DFT results

Ga₂AgAsSe₂ (I4̄m2) | r2SCAN+rVV10 | relative change in cell parameter a (%) for a relative volume change of 1% 0.36 | percent change in lattice parameter c per 1% change in volume 0.28